Q: What does BLYP give for MgCd3SeSTe2 (space group Cm) (remark: doubtful: it includes the strain energy of another functional's geometry)?
A: The formation energy per atom is -0.77 eV/atom.